Formula  Case  Functional  Remark  Infrared intensity (per cell, field normal to the surface) [km/mol]
H–Si(100)(2×1) with one Si–H bond per dimer atom  band of the antisymmetric deformation of CH3 bonded to N (the higher in wavenumber of 2 such; one mode per cell) at the reacting site after the step Si-H* + Hf(NEtMe)4 → Si-NEtMe* + HfH(NEtMe)3, 1.2 nm² cell  DFT-PBEsol  not checked against measurements; the product may have lower forms  0.0
α-cristobalite SiO2(101) with 4.9 single silanols per nm²  band of the antisymmetric C-H stretch of CH3 bonded to N (the 3rd highest in wavenumber of 3 such; one mode per cell) at the reacting site after the step O-H* + Hf(NEtMe)4 → O-Hf(NEtMe)3* + HNEtMe, 1.6 nm² cell  rev-vdW-DF2  not checked against measurements; the product may have lower forms  22